Simulation summary

Compound	Case	Functional	Remark	Result
step in which adsorbed CHC and adsorbed O react to give adsorbed C2 and adsorbed OH on Ir(211)	-	rev-vdW-DF2	this method missed its lab check	activation energy relative to the separately adsorbed reactants 2.31 eV
the reaction RuO(CH3)F3* + H* → RuOF3* + CH4* on Ru(0001)	-	RPBE//rev-vdW-DF2	a much lower path may exist; the saddle is mainly another motion than the bond's breaking	activation energy relative to the separately adsorbed reactants 1.14 eV
reaction MoBr* + H* → Mo* + HBr* on Mo(110)	-	optB88-vdW//rev-vdW-DF2	the same calculation in rev-vdW-DF2 missed its lab check; only an estimate, as no saddle converged; the top lies below the separated reactants or products	activation energy relative to the separately adsorbed reactants 1.85 eV
step in which adsorbed CHCHCCHC and adsorbed O react to give adsorbed CCHCCHC and adsorbed OH on Ni(111)	-	optB88-vdW//rev-vdW-DF2	the same calculation in rev-vdW-DF2 missed its lab check	activation energy relative to the separately adsorbed reactants 1.61 eV
elementary step Al(CH₃CH(CH₂)CH₃)2* + RhCl(CO)₂* → Al(CH₃CH(CH₂)CH₃)2Cl* + Rh(CO)₂* on RhAl(110) with mixed Al/Rh termination	-	r2SCAN+rVV10//rev-vdW-DF2	the same calculation in rev-vdW-DF2 missed its lab check	activation energy relative to the separately adsorbed reactants 0.48 eV
step in which adsorbed CCHCH₂CCCH₂CHC and adsorbed O react to give adsorbed CCHCH₂CCCHCHC and adsorbed OH on Rh(211)	-	r2SCAN+rVV10//rev-vdW-DF2	the same calculation in rev-vdW-DF2 missed its lab check; the slab's lower magnetic state isn't used	activation energy relative to the separately adsorbed reactants 0.96 eV
Al(CH₃)₂ClI(ads) + TiI₃(ads) → Ti(CH₃)I₃(ads) + Al(CH₃)ClI(ads) on Al-terminated γ-TiAl(110)	-	optB88-vdW//rev-vdW-DF2	the same calculation in rev-vdW-DF2 missed its lab check; the saddle is only one stage's, and another may be higher; the barrier may be too low, as DFT didn't follow the whole path; DFT didn't follow the whole path	activation energy relative to the separately adsorbed reactants 0.84 eV
step in which adsorbed AlH(CH₃)₂Br and adsorbed ScBr₂ react to give adsorbed Al(CH₃)₂Br and adsorbed ScHBr₂ on Al/Sc-terminated Al₃Sc(111)	-	r2SCAN+rVV10//rev-vdW-DF2	the same calculation in rev-vdW-DF2 missed its lab check; the saddle is only one stage's, and another may be higher; the barrier may be too low, as DFT didn't follow the whole path; DFT didn't follow the whole path; the top lies below the separated reactants or products	activation energy relative to the separately adsorbed reactants -0.04 eV
surface step RuCl₄* + AlCl₂* → AlCl₃* + RuCl₃* on the aluminum-terminated (100) face of RuAl	-	optB88-vdW//rev-vdW-DF2	the same calculation in rev-vdW-DF2 missed its lab check; the saddle is only one stage's, and another may be higher; DFT didn't follow the whole path	activation energy relative to the separately adsorbed reactants 0.22 eV
elementary step *RuCl₄ + *SiI₃ → *RuCl₃ + *SiClI₃ on the Ru–Si-terminated RuSi(110) surface (CsCl structure)	-	rev-vdW-DF2	this method missed its lab check; the path may rise further; only an estimate, as no saddle converged; further bonds break past the saddle; the top lies below the separated reactants or products	activation energy relative to the separately adsorbed reactants 1.21 eV
reaction SiCl* + H* → HCl* + Si* on Si-terminated tetragonal MoSi2(112) precovered with 14.5 O per nm²	surface cell area 1.24 nm²	optB88-vdW//rev-vdW-DF2	the same calculation in rev-vdW-DF2 missed its lab check on clean surfaces' barriers; the surface itself rearranges; the layer rearranges into a higher form than its reference, and a lower one may exist; the layer has a lower arrangement that the search missed; the barrier may be too high, as the path starts above the reactants' lowest state; may include a further rebuilding of the surface	activation energy relative to the separately adsorbed reactants 4.03 eV; reverse Ea relative to isolated adsorbed products 1.18 eV
surface step Ta(CH₃)₃Cl₂* + Al(CH₃)₃* → Al(CH₃)₃Cl* + Ta(CH₃)₃Cl* on the aluminum-terminated (110) face of Al₃Ta	-	RPBE//rev-vdW-DF2	an adsorbed state has a lower form, perhaps behind a barrier; DFT didn't follow the whole path	activation energy relative to the separately adsorbed reactants 0.84 eV
reaction Ir(CH₃)F₅* + H* → IrF₅* + CH₄* on the Al/Ir-terminated IrAl(110) surface	-	optB88-vdW//rev-vdW-DF2	the same calculation in rev-vdW-DF2 missed its lab check; only an estimate, as no saddle converged	activation energy relative to the separately adsorbed reactants 1.17 eV
step in which adsorbed C₂H₅ and adsorbed O react to give adsorbed C₂H₄ and adsorbed OH on W(110)	-	rev-vdW-DF2	this method missed its lab check	activation energy relative to the separately adsorbed reactants 1.29 eV
the reaction HfI* + H* → Hf* + HI* on Si-terminated HfSi(210) (axes b < c < a)	-	RPBE//rev-vdW-DF2	only an estimate, as no saddle converged	activation energy relative to the separately adsorbed reactants 2.76 eV
reaction Ti(CH3CH(CH3)O)* + H* → Ti* + CH3CH(CH3)OH* on Si-terminated C54-TiSi2(111)	-	r2SCAN+rVV10//rev-vdW-DF2	the same calculation in rev-vdW-DF2 missed its lab check; the saddle is only one stage's, and another may be higher; DFT didn't follow the whole path	activation energy relative to the separately adsorbed reactants 1.88 eV
the reaction Al(CH3)2ClF* + TiF3* → Ti(CH3)F3* + Al(CH3)ClF* on Al-terminated Al3Ti(110)	-	RPBE//rev-vdW-DF2	a lower minimum lies just before the saddle	activation energy relative to the separately adsorbed reactants 1.39 eV
reaction H₂* + Cl* → HCl* + H* on Si-terminated TaSi₂(101̄2)	-	RPBE//rev-vdW-DF2	-	activation energy relative to the separately adsorbed reactants 1.10 eV
MeC(NMe)2* + N₂H₄* → MeC(NMe)(NHMe)* + NH₂NH* on Cu(111)	HMe-amd: N,N'-dimethylacetamidine, Me-amd: N,N'-dimethylacetamidinate	rev-vdW-DF2	this method missed its lab check	activation energy relative to the separately adsorbed reactants 0.45 eV
the reaction Co(acac)3* + H* → Co(acac)2* + Hacac* on Si-terminated CoSi2(111)	Hacac: acetylacetone (enol), acac: acetylacetonate	RPBE//rev-vdW-DF2	the path may rise further; only an estimate, as no saddle converged	activation energy relative to the separately adsorbed reactants 0.35 eV
the reaction Ti(CH3CH(CH3)O)2(NH)* + H* → Ti(CH3CH(CH3)O)(NH)* + CH3CH(CH3)OH* on N/Ti-terminated TiN(100)	-	optB88-vdW//rev-vdW-DF2	the same calculation in rev-vdW-DF2 missed its lab check; the saddle is only one stage's, and another may be higher; DFT didn't follow the whole path	activation energy relative to the separately adsorbed reactants 1.59 eV